Calculated properties

the study of a defect (r2SCAN, against HSE06's band edges) gives Ni on In's site in AgInS2 in Pna21 a defect formation energy at mid-gap under the most favorable growth conditions of 0.86 eV.

r2SCAN+rVV10 gives triclinic AgPb27Ti2O33 in P1 (remark: the magnetic order is undecided) a largest local moment of 0.78 Bohr magnetons, a magnetisation μ_0M of 0.01 T and an E(lowest non-FM order) − E(FM) of 0.0 meV per magnetic atom.

the study of adsorption in HSE06+D4 (starting from r2SCAN+rVV10's structures) predicts that the (100) face of tetragonal PbPr2Se4 in I-42d has an O* adsorption energy ΔE_ads (hybrid DFT, HSE06+D4) of 1.11 eV, a S* adsorption energy ΔE_ads (hybrid DFT, HSE06+D4) of -0.25 eV and a difference in adsorption energies ΔE_ads(O) − ΔE_ads(S) from D4-corrected HSE06 of 1.366 eV.

r2SCAN gives tetragonal Mg2Rh4GaGe in P4/mmm a rigidity modulus of 93 GPa and a Young modulus of 238 GPa.

HSE06 predicts that rhombohedral CaBiO3 in R3 has a calculated direct band gap of 3.00 eV.

r2SCAN+rVV10 gives the (111) face of pyrochlore In2Ir2O7 a surface energy per unit area of 1.63 J/m².

r2SCAN predicts that cubic Y7Pd8AuBi8 in F-43m has a density of 9.33 g/cm^3, a signed distance to the hull of all other phases (positive above) of 66 meV per atom, a crystal binding energy relative to isolated atoms of 4.35 eV atom⁻¹ and an electronic density of states at the Fermi level N(E_F) of 0.28 per eV per atom.

r2SCAN predicts that monoclinic Y7Al24WO48 in C2 has a calculated E_g of 2.36 eV.

r2SCAN gives neutral V_Pt in cubic Mg2Pt in Fd-3m (Pt-rich conditions) a defect formation enthalpy ΔH_f of 2.50 eV.

r2SCAN gives the (210) surface of HfNbGe in Pnma a surface energy per unit area of 2.02 J/m².

r2SCAN predicts that the (0001) face of hexagonal Li2CuP in P63/mmc has a surface energy per unit area of 0.45 J/m².

r2SCAN gives tetragonal Lu2NiAg in P4/mmm a ΔH_f of -0.36 eV atom⁻¹.

HSE06 predicts that orthorhombic Sr2CdP2 in Cmc21 has a calculated E_g of 1.66 eV.

r2SCAN+rVV10 gives monoclinic AuB26N27 in Cm a total magnetic moment per atom of 0.00 μB/atom.

HSE06 gives monoclinic PrSbO4 in P21/c (remark: 4f levels left out) a calculated E_g of 4.08 eV.

r2SCAN+rVV10 with independent particles and HSE06's gap, where absorption reaches 1 per μm predicts that tetragonal AgHg2GaTe4 in I-42m (gap: HSE06, wavelength: 589, thickness: 500) has a photon energy at which the absorption coefficient reaches 1 μm⁻¹ of 0.67 eV.